formula & system & functional & remark & energy of the transition state relative to the gas-phase reactant [eV] \\
\hline
elementary step CH$_3$CH$_2$I* → CH$_3$CHI* + H* on EtCp-covered Mo(110) (2.3 EtCp nm⁻²) & slab area 1.75 × 10⁻¹⁴ cm² per cell & optB88-vdW//rev-vdW-DF2 & the same calculation in rev-vdW-DF2 missed its lab check on clean surfaces' barriers; any barrier to entering the layer is left out; a reactant or product has no intact minimum; further bonds break past the saddle & 0.33 \\
the reaction (CH3)2NNH2* → CH3N(CH2)NH2* + H* on Ru(0001) precovered with 1.3 PhEt per nm² & 1.59 nm² cell, PhEt: ethylbenzene & optB88-vdW//rev-vdW-DF2 & the same calculation in rev-vdW-DF2 missed its lab check on clean surfaces' barriers; any barrier to entering the layer is left out & -0.63 \\
CH$_3$OH* → CH$_3$O* + H* on Rh(211) at an hfac precoverage of 1.7 nm⁻² & 1.78 nm² cell, hfac: hexafluoroacetylacetonate & r²SCAN+rVV10//rev-vdW-DF2 & the same calculation in rev-vdW-DF2 missed its lab check on clean surfaces' barriers; the layer has a lower arrangement that the search missed; the search may have missed a lower arrangement of the layer; any barrier to entering the layer is left out; the slab's lower magnetic state isn't used & -0.28 \\